r2SCAN predicts that BaCa2Ge3O9 (space group #2) has a hole mass mh at 8 degrees from [110] of 4.1 m_0, a hole mass mh at 17 degrees from [01−1] of 31 m_0 and a valence-band hole effective mass at an angle of 30° to the reciprocal axis a* of 39 m_0. r2SCAN gives silver platinum oxide (AgPtO2) (space group #10) a hole mass 3° off the ab-plane normal of 1.8 m_0, a hole effective mass along b of 3.1 m_0 and a hole effective mass at 3° from the a axis of 4.6 m_0. r2SCAN+U gives MgFeV(P2O7)2 (space group #1) a hole effective mass at 7° from the a axis of 9.2 m_0 and a hole mass mh at 15 degrees from [1−1−1] of 29 m_0. r2SCAN+rVV10 predicts that cesium mercury gallium iodide (CsHgGa2I8) (space group #147) has an in-plane (ab) hole effective mass of 2.4 m_0 and a hole effective mass along the c axis of 7.0 m_0. r2SCAN gives NaBi3O4At2 (space group #38) a hole effective mass along b of 0.49 m_0 and a hole effective mass along [100] of 0.58 m_0. r2SCAN gives lanthanum tin fluoride (LaSnF7) (space group #4) a hole effective mass along b of 7.5 m_0. r2SCAN+rVV10 predicts that UBr3Cl (space group #12) has a hole effective mass along [100] of 8.9 m_0 and a hole effective mass along b of 15 m_0. r2SCAN+rVV10 predicts that C6Br2F4 (space group #14) has a hole effective mass along b of 1.8 m_0 and a mh at 2° to [001] of 6.6 m_0.